Calculated properties

GeBi3SbS7 [P3m1] was studied in rVV10, where its ΔEf equals -0.44 eV per atom. ordered Sc0.4Ga0.4Al0.2N [I4mm, tetragonal] was studied in PET-OMat-S (machine-learned potential), where its mean atomic volume equals 10.3 A^3/atom. Within r2SCAN+rVV10, InGa3Se4 [P3m1] (-2% biaxial strain in the (0001) plane) is found to have a reciprocal of the direction-averaged inverse hole effective mass of 0.338 m_e, a total energy per atom referenced to zero strain of 7.558 meV/atom and an average in-plane stress (σxx + σyy)/2 (tensile > 0) of -2.450 GPa. Mg4ZrSnO8 [P2/m, monoclinic] (+4.5% isotropic strain within the (001) plane) was studied in rigid-ion Morse (force field), where its mean atomic volume equals 12.0 A^3/atom. ordered Sc0.4In0.2Ga0.4N [Immm, orthorhombic] (pressurized to 6 GPa) was studied in GGA-PBEsol, where its unit cell dimension a equals 3.112 Å, its unit-cell parameter b equals 4.429 Å, its length of lattice vector c equals 15.35 Å, its mass per unit volume equals 6.501 g/cm3 and its mean nearest-neighbour distance equals 2.142 Å. Within GGA-PBEsol, PbTiO2Te [P4mm] is found to have a ΔEf of -1.68 eV per atom. Within PET-OMat-S (machine-learned potential), Ti4Pt3NiSi8 [Pm, monoclinic] (remark: without LO-TO splitting) is found to have a top zone-centre optical mode of 436 1/cm. Within SevenNet-0+D3(BJ) (machine-learned potential), Li4SrS2Br2 [P4/mmm] is found to have a polycrystalline shear modulus in the Voigt-Reuss-Hill approximation of 13.26 GPa, an isotropic Young's modulus in the Voigt–Reuss–Hill (VRH) scheme of 34.72 GPa, a C11 of 55.66 GPa, a C12 of 25.49 GPa, a C13 of 18.58 GPa and a C33 of 41.20 GPa. TiHf3C3N [R3m, rhombohedral] (+0.5% isotropic strain within the (0001) plane) was studied in MACE-MPA-0 (machine-learned potential), where its total energy per atom referenced to zero strain equals 1.113 meV/atom and its average in-plane stress (σxx + σyy)/2 (tensile > 0) equals 2.991 GPa. ordered HgS0.25Se0.5Te0.25 [Amm2, orthorhombic] was studied in PBE+D3(BJ) (remark: doubtful: it includes the strain energy of another functional's geometry), where its ΔEf equals -0.16 eV per atom. O3-type NaCrS2 (-2% isotropic strain within the (0001) plane) was studied in GGA-PBEsol, where its lowest Γ-point phonon frequency excluding acoustic modes (imaginary reported as negative) equals 142.9 1/cm. W3ReS8 [Pmm2] (-1.2% uniaxial strain along [001]) was studied in PBE+D3(BJ), where its maximum first-shell bond length around sulfur equals 2.426 Å and its average transverse strain equals 0.203 %.